Calculated properties

According to r2SCAN meta-GGA, PaPt8 (I4/mmm) has a crystal density of 20.08 g cm⁻³, an energy relative to competing phases of -16 meV/atom, a crystal binding energy relative to isolated atoms of 6.31 eV per atom and a N(EF) of 0.77 per eV per atom.
According to DFT-LDA, Mo5N6 (P63/mcm) has a crystal density of 8.45 g cm⁻³, an energy relative to competing phases of -81 meV/atom and a N(EF) of 0.09 per eV per atom.
At the r2SCAN meta-GGA level, GdZr6MoO16 (C2) shows a crystal density of 6.35 g cm⁻³, an energy relative to competing phases of 47 meV/atom and a crystal binding energy relative to isolated atoms of 7.18 eV per atom.
According to r2SCAN meta-GGA, CsCl-type NiBe has a crystal density of 6.48 g cm⁻³, an energy relative to competing phases of -81 meV/atom, a crystal binding energy relative to isolated atoms of 4.69 eV per atom and a N(EF) of 0.53 per eV per atom. In experiments on NiBe (Pm-3m), the density is 6.25 g/cm³ (B2).
According to r2SCAN meta-GGA, Ba3GaN3 (P63/m) has a crystal density of 5.43 g cm⁻³, an energy relative to competing phases of -10 meV/atom and a crystal binding energy relative to isolated atoms of 4.03 eV per atom.
According to r2SCAN meta-GGA, W2OsN (P63/mmc) has a crystal density of 18.90 g cm⁻³, an energy relative to competing phases of 16 meV/atom, a crystal binding energy relative to isolated atoms of 7.49 eV per atom and a N(EF) of 0.30 per eV per atom.
According to r2SCAN+U, Ba2Fe2GeO7 (P212121) has a crystal density of 4.83 g cm⁻³ and an energy relative to competing phases of 2 meV/atom.
According to r2SCAN meta-GGA, Mn2ZnAl (P4/mmm) has a crystal density of 6.06 g cm⁻³, an energy relative to competing phases of 26 meV/atom, a crystal binding energy relative to isolated atoms of 3.07 eV per atom and a N(EF) of 0.46 per eV per atom.
At the r2SCAN meta-GGA level, Rh2NbGa (I4/mmm) shows a crystal density of 10.40 g cm⁻³, an energy relative to competing phases of -33 meV/atom, a crystal binding energy relative to isolated atoms of 5.73 eV per atom and a N(EF) of 0.35 per eV per atom.
According to r2SCAN meta-GGA, CsLaPd4Si4 (P4/mmm) has a crystal density of 6.08 g cm⁻³, an energy relative to competing phases of 108 meV/atom, a crystal binding energy relative to isolated atoms of 4.58 eV per atom and a N(EF) of 0.66 per eV per atom.
At the r2SCAN meta-GGA level, Ta7PtB8 (Pmmn) shows a crystal density of 14.50 g cm⁻³, an energy relative to competing phases of 6 meV/atom, a crystal binding energy relative to isolated atoms of 7.77 eV per atom and a N(EF) of 0.25 per eV per atom.
According to r2SCAN meta-GGA, Ti3Al2C2 (R-3m) (ISPIN = 1) has a crystal density of 4.01 g cm⁻³, a crystal binding energy relative to isolated atoms of 5.94 eV per atom and a N(EF) of 0.219 per eV per atom.